DFT results

bare Rh(111) surface, surface Rh atom (bonded to 9 Rh, and to C of the adsorbate; 0.1 Å above the adsorbate-free surface's top heavy atom; one of 2 alike) beside intact adsorbed C2H2, surface coverage 1.01 nm⁻² by PBEsol ΔSCF on r²SCAN+rVV10 geometries -> rhodium 3d5/2 electron binding energy below the Fermi level after calibration against a single experimental peak 307.09 eV, Rh 3d5/2 chemical shift referenced to the substrate's own Rh 3d5/2 line -0.13 eV